Q: What does HSE06+D3 give for CuC2N3 (Cmcm, #63)?
A: The theoretical band gap is 3.92 eV.

Task: estimate the PBEsol result for TiTaRe2Mo2 (Pm, #6) (2 + 2 superlattice).
Answer: theoretical band gap 0.00 eV